Compound	Symmetry	Method	Remark	Bandgap calculated with spin–orbit coupling (SOC) [eV]
LaY₂ScSb₄	P2/m	HSE06	-	0.00
Ca₂RhPt₃Ga₄	P4̄m2	r²SCAN	-	0.00
Sr₃Pt₇Zn₂	R3̄m	r²SCAN	-	0.00
Sr₄Fe₃ReO₁₂	Im3̄m	r2SCAN+U	-	0.56
Y₃Pt₁₂Al	P4/mmm	r²SCAN	-	0.00
LaOsGe₃	I4mm	r²SCAN	-	0.00
MgRhAu	Cmcm	r²SCAN	-	0.00
Ti₄WMn₅	P4/mmm	r²SCAN	-	0.00
LaMgPt₂	R3̄m	r²SCAN	-	0.00
LaPtAs	I41md	HSE06	-	0.00
Ca₂AuSb	Amm2	HSE06	-	0.00
Pd₃Te₂Se₆	R3̄	r²SCAN	-	0.00
Ca₂Pt₅Au₅	Pmmm	r²SCAN	-	0.00
Ta₄Co₃	P6/mmm	r²SCAN	-	0.00
Tl₄SmY₃S₈	R3̄m	HSE06	4f levels left out	1.92
Cs₄IrH₆	R3̄c	HSE06	-	0.00
ordered Ba₀.₅Sr₀.₅RhSn	P4mm	r²SCAN	-	0.00
Ta₂PdPt	Cmmm	r²SCAN	-	0.00
HfPt₄Al₃	R3̄m	r²SCAN	-	0.00
Ca₂Au₂Al₆Si₃	I4mm	r²SCAN	-	0.00
Pd5Pt3	I-4m2	r²SCAN	-	0.00
Hf₆ZrAl	Amm2	r²SCAN	-	0.00
HfNbTe₄	C2/m	r2SCAN+rVV10	-	0.00
La₂Ag₂Sn	P4/mbm	r²SCAN	-	0.00